First-principles data

Task: estimate the rev-vdW-DF2 result for 3L MoSe2 (AbA/BcB/CbC) (stacking order: bottom → top, anions: uppercase) (remark: not checked against measurements).
Answer: lattice constant (fixed at the lone layer's) 3.294 Å, interlayer binding energy (per interface) 22.78 meV/Å², electrostatic potential step (vacuum above minus below) -54.6 mV and out-of-plane 2D polarization (positive upward) -0.483 pC/m

Task: estimate the scalar-relativistic CCSD(T) result for a neutral F atom interacting with a neutral Al atom in vacuum (lowest-energy electronic solution found, vs. two non-interacting atoms) (remark: not checked against measurements).
Answer: interaction energy (1.4 Å apart) -5.488 eV

Q: What does DD-r2SCAN give for a pair made of a monovacancy and an interstitial Cl atom in Si-I (overall spin moment 0 μB when the defect charge is +1, 1 μB when it is 0) (remark: may be a broken-symmetry spin state; such values missed their lab check)?
A: The vertical emission energy if radiative (electron capture at charge +1) is 0.35 eV, the vertical photoionization energy (electron release from charge 0) is 0.67 eV, the vertical emission energy if radiative (hole capture at charge 0) is 0.48 eV and the vertical photoionization energy (hole release from charge +1) is 0.80 eV.

Q: What does r2SCAN+rVV10 give for the removal of one surface atom as CuI(g) on initially bare Cu(110), after adsorbing 1.4 I per nm² (0.72 nm² cell) (remark: not checked against measurements; an upper bound)?
A: The removal energy (at the easiest site found, with any ligands taken from the surface) is 4.61 eV.

Task: estimate the r2SCAN result for an interstitial F atom in rhombohedral LaAlO3 (at the energy minimum of the migration path) (remark: rough, as the host's stress is far from linear; a rival form or path lies close; depends on the cell's size; not checked against measurements).
Answer: lowest principal value of the elastic dipole (positive if it expands the crystal) (charge -1, Fermi level at the valence band top) 7.2 eV, middle principal value of the elastic dipole (positive if it expands the crystal) (charge -1, Fermi level at the valence band top) 8.6 eV and highest principal value of the elastic dipole (positive if it expands the crystal) (charge -1, Fermi level at the valence band top) 37.4 eV

Task: estimate the ωB97M-V//PBE0-D3(BJ) result for the gas-phase reaction [Mg(NEtMe)2]2 → 2 Mg(NEtMe)2 (remark: not checked against measurements).
Answer: dissociation enthalpy at 298 K 252.6 kJ/mol, Gibbs energy of reaction at 298 K and 1 bar 190 kJ/mol, Gibbs energy of reaction at 500 K and 1 bar 146 kJ/mol and Gibbs energy of reaction at 700 K and 1 bar 103 kJ/mol

Q: What does ωB97X-D3(BJ) give for the oxo-transfer reaction WO2Cl2 + CO → WOCl2 + CO2 in the gas phase?
A: The W-O distance (reacting bond in the first reactant) is 1.69 Å, the W-O Mayer bond order (reacting bond in the first reactant) is 2.10 and the Hirshfeld charge on the W in the first reactant is 0.78 e.

Q: What does ωB97M-V/C-PCM//B3LYP-D4 give for H3O⁺-assisted Ge–Si bond oxidation by H2O2 in aqueous solution for the GeH2(SiH3)-SiH3 cluster model of SiGe (microsolvated by 3 additional waters, 1 M etchant with its components preassociated, oxidation in a single step) (remark: this method missed its lab check; probably too high, as this functional overestimates saddles with a long O-O bond; ωB97M-V's barriers for Ge and SiGe are far above those from measured etch rates)?
A: The Gibbs energy barrier at 25 °C (largest rise from the reactants or any minimum reached first) is 139.0 kJ/mol and the log10 of the Eyring rate per bond in s⁻¹ (25 °C, 1 mol/L of preassociated etchant) is -11.6.